First-principles data

At the PBE0 level, RbK2Mn2F7 [I4/mmm] (+1.5% biaxial strain in the (001) plane, other dimensions held) (remark: not the ground state) shows a magnetic moment per atom of 0.83 μB per atom.
At the r2SCAN level, Ga3PAs2 [P3m1] shows a cell volume per atom of 21.9 A^3/atom.
According to r2SCAN, CSiO4 [P-3m1, No. 164] has a ΔHf of -1.52 eV atom⁻¹.
At the PBEsol+D3 level, zinc-blende CdTe [F-43m] (+1.5% biaxial strain in the (001) plane) shows a lowest optical phonon frequency at Γ (imaginary shown as negative) of 145.0 cm⁻¹.
According to r2SCAN, GaY5N6 [Cm] has a calculated direct band gap of 1.354 eV.
According to PBE, ZrTiN2 [P4/mmm, No. 123] (-0.5% strain applied along the [001] axis) has a cell length a of 3.150 Å, a lattice constant c of 4.407 Å, a ρ of 6.344 g cm⁻³, a mean nearest-neighbor separation of 2.204 Å, a min. Ti–1NN distance of 2.204 Å and a maximum distance from Ti to its first-shell neighbors of 2.228 Å.
At the PBEsol level, Ga5Al3P4As4 [R3m, No. 160] shows a cell length a of 3.931 Å, a lattice constant c of 77.03 Å, a ρ of 4.122 g cm⁻³, a mean nearest-neighbor separation of 2.393 Å, a min. As–1NN distance of 2.423 Å and a maximum distance from As to its first-shell neighbors of 2.456 Å.
At the SCAN level, beta-Li3AsO4 (+2.4% strain along [001], no Poisson relaxation) shows a calculated direct band gap of 4.754 eV.
According to PBE, CdMnO2 [C2/m, No. 12] (+1.6% strain applied along the [100] axis) has a largest atomic spin magnetic moment of 4.341 μB, an E_strain of 0.826 meV per atom and a uniaxial normal stress (compression negative) of 1.137 GPa.
According to PBEsol, TaVC [P-3m1, No. 164] (at the lattice parameters of TaNbC) has a DOS within ~0.2 eV of EF of 0.441 states/eV per atom.
At the EAM (force field) level, FePtNi6 [P4/mmm, No. 123] (applied [100]–[001] shear of +1.12%) shows an E_strain of 0.510 meV per atom and a shear stress σs of 1.304 GPa.
According to PBE+D3(BJ), ZrMo3S8 [P-6m2] has a ΔHf of -1.05 eV atom⁻¹.
At the SevenNet-l3i5 (machine-learned potential) level, TiNbCo6 [P4/mmm] shows a ΔHf of -0.25 eV atom⁻¹.
At the rev-vdW-DF2 level, CsBiF4 [R-3m] (remark: doubtful) shows an average electron effective mass of 1.28 mₑ.
At the r2SCAN+rVV10 level, Mg2CuGeO4 [Cm, No. 8] (-1.5% strain applied along the [001] axis) shows a DOS within ~0.2 eV of EF of 0.300 states/eV per atom.
At the PBE level, Dy3Co11B4 [P6/mmm, No. 191] shows a ΔHf of -0.37 eV atom⁻¹.
At the MACE-MPA-0 (machine-learned potential) level, B2 TiCo [Pm-3m, No. 221] (remark: without LO-TO splitting) shows a highest-frequency Γ mode without LO–TO splitting of 158 cm⁻¹.
According to r2SCAN, CuCo7 [P4/mmm] (-1.5% biaxial strain in the (001) plane) has a DOS within ~0.2 eV of EF of 0.685 states/eV per atom, a spin polarization ratio near the Fermi energy of -63.66 % and a largest atomic spin magnetic moment of 1.877 μB.
At the WC level, Mn4HgPb [P-6m2] (+2.4% biaxial strain in the (10-10) plane, other dimensions held) shows a DOS within ~0.2 eV of EF of 0.903 states/eV per atom, a spin polarization ratio near the Fermi energy of 14.61 % and a largest atomic spin magnetic moment of 3.517 μB.
At the PBEsol level, Mn2NF [R-3m] (remark: not the ground state; doubtful) shows a ΔHf of -0.77 eV atom⁻¹.
According to MACE-MPA-0+D3(BJ) (machine-learned potential), Hg3Zn5O8 [Pm, No. 6] (remark: without LO-TO splitting) has a highest-frequency Γ mode without LO–TO splitting of 529 cm⁻¹.
At the GFN1-xTB (tight binding) level, Si3C [P-4m2, No. 115] ((001) plane strained biaxially by +2.4%) shows a lowest optical phonon frequency at Γ (imaginary shown as negative) of 180.9 cm⁻¹.
At the PET-OMat-S (machine-learned potential) level, NaRhGe3 [I4mm, No. 107] shows a cell volume per atom of 19.9 A^3/atom.
At the r2SCAN level, Ti2PtPdSi4 [Pm, No. 6] (+1% strain applied along the [010] axis) shows a maximum distance from Ti to its first-shell neighbors of 2.846 Å and an average strain perpendicular to the loading direction of -0.421 %.
At the PBE level, ZnTe [P6422, No. 181] shows a ρ of 6.016 g cm⁻³, a mean nearest-neighbor separation of 2.715 Å, a cell length a of 4.346 Å, a lattice constant c of 9.767 Å and a minimum distance from Zn to any other atom of 2.715 Å. In experiments on ZnTe (cubic, F-43m), the density is 5.636 g/cm³ (single crystal, 298 K).
According to LDA, VBC [P-6m2, No. 187] has a cell volume per atom of 7.3 A^3/atom.
At the PBE level, CuGaSSe [Pmm2, No. 25] ((001) plane strained biaxially by +2%) shows a maximum distance from S to its first-shell neighbors of 2.393 Å and a relative change in the (001) interplanar spacing of -2.318 %.
According to LDA, a sheet of GeSSe (remark: doubtful) has an ionization potential (IP) of 5.98 eV.
According to MACE-MPA-0 (machine-learned potential), CoNiGeSi [Pm] (-0.8% uniaxial strain along [100]) has a cell volume per atom of 12.6 A^3/atom.
At the LDA level, ReSSe [P3m1] (remark: doubtful: it includes the strain energy of another functional's geometry) shows a ΔHf of -0.30 eV atom⁻¹.
At the PBEsol level, HfSnO4 [Cmmm] (-1% biaxial strain in the (001) plane) shows a maximum distance from Hf to its first-shell neighbors of 2.077 Å and a relative change in the (001) interplanar spacing of 0.691 %.
At the HSE06@PBE level, In2GaSe3 [C2/m, No. 12] shows a calculated band-gap energy of 1.39 eV.